First-principles data

According to r2SCAN+rVV10, C12H19NO4 (space group P21) has a shortest H–O bond length of 0.98 Å, a shortest H–N bond length of 1.04 Å, a shortest C–H bond length of 1.08 Å, a shortest C–O bond length of 1.25 Å and a C–C nearest-neighbor distance of 1.39 Å.
According to r2SCAN, CuZnRhF6 (space group P42nm) has a ∂E_g/∂p of 15.6 meV/GPa, a calculated ∂E_g/∂(ln V) of -1.70 eV, a calculated direct-gap volume deformation potential a_V of -2.20 eV and a B of 109 GPa.
At the r2SCAN level, Ca2CeS4 (space group Pbam) shows a m*_DOS (electrons) of 31 m₀, a conduction-band effective DOS at 300 K of 4.4e+21 per cm³, an energy of the next conduction band above the lowest one of 0.00 eV, an effective mass of a hole (m*_h) of 1.8 m₀, a m_h* (DOS) of 3.5 m₀ and an effective density of states in the valence band at 300 K of 1.7e+20 per cm³.
At the r2SCAN level, YPt2Al3 (space group P6/mmm) shows an avg. Bader vol. (Y) of 15.5 Å3, an avg. Bader vol. (Pt) of 31.9 Å3 and an avg. Bader vol. (Al) of 8.8 Å3.
At the r2SCAN level, Ba6Mn5OS15 (space group C2221) shows an electron effective mass m* of 3.40 m₀.
At the r2SCAN shifted to the HSE06 gap level, Zn2GaAsO6 (space group C2/c) shows a long-wavelength refractive index of 1.90, a high-frequency dielectric constant ε_∞ of 3.63, a refractive index at 589 nm of 1.94, a birefringence Δn at long wavelengths of 0.036, a double refraction for 589 nm light of 0.035 and an Abbe coefficient of 37.
At the r2SCAN+rVV10 level, AgBi (space group P63/mmc) shows a N(E_F) with SOC of 0.46 per eV per atom.
According to r2SCAN shifted to the HSE06 gap+SOC, KSnBi (space group P63mc) has a long-wavelength refractive index of 4.26, a high-frequency dielectric constant ε_∞ of 18.1, a refractive index at 589 nm of 3.83, a birefringence Δn at long wavelengths of 0.977, a double refraction for 589 nm light of 1.180 and an optical absorption edge at 1 μm⁻¹ (direct transitions only) of 0.25 eV.
According to r2SCAN, Ta5Ru (space group P4/mmm) has a N(E_F) with SOC of 0.74 per eV per atom and a cohesive energy E_c including the spin-orbit interaction of 7.49 eV atom⁻¹.
At the r2SCAN level, Zr3Ga5 (space group Cmcm) shows a formation energy from the elements of -0.7 eV atom⁻¹.
According to r2SCAN, SrPdGa2Si (space group Imm2) has a second-order elastic constant C11 of 135 GPa, a second-order elastic constant C12 of 42.6 GPa, a second-order elastic constant C13 of 59.2 GPa, a second-order elastic constant C22 of 138 GPa, a second-order elastic constant C23 of 54.1 GPa and a second-order elastic constant C33 of 143 GPa.
According to r2SCAN, Mg3Cu (space group Pnma) has a real part of the dielectric function at 633 nm of -26 and an imaginary relative permittivity (2nk) at 633 nm of 13.
According to r2SCAN, Nb8Ru (space group I4/mmm) has a D(E_F) of 0.91 per eV per atom.
According to r2SCAN+SOC, CsRb2AlBi2 (space group Ibam) has a valence-band spin splitting Δ_v of 0.00 meV, a valence-band spin-splitting constant of 0.00 eV Å, a spin splitting of the conduction band of 0.00 meV and a coefficient α of the linear-in-k spin splitting in the conduction band of 0.00 eV Å.
According to r2SCAN, Ba6Ag3Zn (space group P21/m) has a Zn magnetic moment of -0.07 Bohr magnetons.
According to r2SCAN, Ba3Pt2In3 (space group Cmcm) has an ε_2 at 3 eV excluding the intraband (Drude) term of 9.2 and an ε_2 at 5 eV excluding the intraband (Drude) term of 3.4.
At the r2SCAN level, CoPTe (space group Pmn21) shows a plasma energy of 1.28 eV, a Fermi velocity v_F (rms) of 3.31 ×10⁵ m/s, an interconnect figure of merit ρλ of 107 ×10⁻¹⁶ Ω m², a lowest plasma frequency ω_p of 1.15 eV, a Drude plasma energy (maximum over directions) of 1.47 eV and a resistivity × MFP along the best axis of 92.0 ×10⁻¹⁶ Ω m².
According to r2SCAN, Sc4MgRuGa2 (space group R-3m) has a principal EFG component V_zz at the Mg site of -0.78 ×10²¹ V/m², a Mg-site field-gradient asymmetry parameter of 0.00, a Mg NQCC (absolute value) of 3.74 MHz, a highest pure quadrupole resonance frequency of magnesium of 1.12 MHz, a principal EFG component V_zz at the Ru site of 6.37 ×10²¹ V/m² and a Ru-site field-gradient asymmetry parameter of 0.00.
At the r2SCAN level, YScAsSe (space group R3m) shows a DOS-weighted average of E − E_F over occupied As 4p states of -3.19 eV, a selenium 4p occupation number per atom of 4.7 and a DOS-weighted average of E − E_F over occupied Se 4p states of -4.24 eV.
At the r2SCAN level, BaSr2TeO6 (space group R-3) shows an energy separation between the two highest valence bands of 0.12 eV.
At the r2SCAN level, NbNi14Cu (space group P4/mmm) shows a niobium 4d density of states at the Fermi energy per eV per niobium atom of 0.57, a nickel 3d density of states at the Fermi energy per eV per nickel atom of 1.11 and a copper 3d density of states at the Fermi energy per eV per copper atom of 0.28.
According to r2SCAN+U, AgMnO2 (space group Cmcm) has a ∂E_g/∂p of -24.7 meV/GPa, a calculated ∂E_g/∂(ln V) of 2.74 eV, a calculated direct-gap volume deformation potential a_V of 2.93 eV, a logarithmic derivative of the magnetic moment with respect to volume of 0.21 and a B of 111 GPa.
At the r2SCAN+U+rVV10 level, RbTlCo2Br6 (space group C2/c) shows a rubidium 4p occupation number per atom of 6.0, a Rb 4p-band center vs. VBM (occupied states) of -10.24 eV, a thallium 6s occupation number per atom of 1.9, a Tl 6s-band center vs. VBM (occupied states) of -3.53 eV, a thallium 6p occupation number per atom of 0.9 and a cobalt 3d occupation number per atom of 7.3.
According to r2SCAN, Sc3NbMn8 (space group P1) has a D(E_F) of 0.85 per eV per atom.
According to HSE06, Ag2CdGeTe4 (space group I-42m) has a calculated lowest direct bandgap of 0.56 eV, a bandgap calculated with spin–orbit coupling (SOC) of 0.31 eV and a calculated direct band gap with SOC of 0.31 eV.
According to r2SCAN, Ni2InSn (space group Pmmn) has a volume-specific absorption cross-section σ_abs/V of a small sphere in H₂O (400–700 nm) of 17 μm²/μm³ and a volume-specific absorption cross-section σ_abs/V of a small sphere in H₂O (700–1350 nm) of 5.2 μm²/μm³.
According to r2SCAN, Sc3PdN (space group Cmcm) has a saturation magnetization of 0.095 T and a spin polarization at the Fermi level of 27 %.
At the r2SCAN level, Li2ZnGeF6 (space group R3) shows a formation energy from the elements of -2.6 eV atom⁻¹.
At the r2SCAN+rVV10 shifted to the HSE06 gap level, C17H14NOP (space group P-1) shows a long-wavelength refractive index of 1.84, a high-frequency dielectric constant ε_∞ of 3.39, a refractive index at 589 nm of 1.91, a birefringence Δn at long wavelengths of 0.143, a double refraction for 589 nm light of 0.171 and an Abbe coefficient of 17.
At the r2SCAN level, ScZrPt2 (space group Cmcm) shows a spectral width of the hyperbolic regime of 0.00 eV and an average interband ε₂ between 800 and 2500 nm of 38.
According to r2SCAN, Mg4RuIrGe2 (space group P-6m2) has a real part of the dielectric function at 633 nm of 0.70 and an imaginary relative permittivity (2nk) at 633 nm of 14.
According to HSE06, LiAuGa2Se4 (space group I-4) has a calculated bandgap of 1.7 eV.